Calculated properties

* adsorbed cyclo-CCHCHCH(O)CHCH on the (110) surface of molybdenum: rev-vdW-DF2 shortest interfacial O–Mo bond, adsorbate O to surface Mo 2.09 angstrom, shortest interfacial C–Mo bond, adsorbate C to surface Mo 2.19 angstrom, d(O–C) in the adsorbate 1.50 angstrom, maximum C-C bond length within the adsorbate 1.52 angstrom